Calculated properties

Hf2In4Y (I4/mmm) | DFT (r2SCAN) | calculated band gap 0.0 eV
BaPd2Si2 (Cmcm) | DFT (r2SCAN) | ε″ (interband, 0.5 eV) 21 | ε″ (interband, 0.75 eV) 16 | ε″ (interband, 1 eV) 12 | ε″ (interband, 1.25 eV) 11 | ε″ (interband, 1.5 eV) 21 | ε″ (interband, 2 eV) 17
Cl5Cs2NbS (I4mm) | r²SCAN+rVV10 shifted to the HSE06 gap | refractive index at 589 nm (E ⊥ c) 1.96 | index of refraction along c at a wavelength of 589 nm 2.20
TbPO4 (I41/amd) | DFT (r2SCAN) | average Bader volume of Tb 13.0 Å3 | average Bader volume of P 2.7 Å3 | average Bader volume of O 14.2 Å3
CaRh3O6 (P21/m) | DFT (r2SCAN) | conduction-band density-of-states effective mass 10 m_0 | N_C (300 K) 8.4e+20 per cm³ | gap to the next-higher conduction band in the same spin channel 0.74 eV | m_h* 17 m_0 | effective hole mass for density of states calculations 11 m_0 | N_V (300 K) 9.4e+20 per cm³
Ta2Te (C2/m) | DFT (r2SCAN) | partial DOS of Ta 5d states at E_F per eV and Ta atom 0.54 | partial DOS of Te 5s states at E_F per eV and Te atom 0.013 | partial DOS of Te 5p states at E_F per eV and Te atom 0.11
AuPt (R-3m) | DFT (r2SCAN) | interband ε_2 averaged over 800–2500 nm 52
La2Pd3AgAl4 (P-4m2) | DFT (r2SCAN) | shear modulus μ 19.6 GPa | E 55.1 GPa | Poisson's coefficient ν 0.41 | mass per unit volume 6.71 g/cc | bulk modulus −V(∂P/∂V) 98.7 GPa | universal elastic anisotropy index 3.9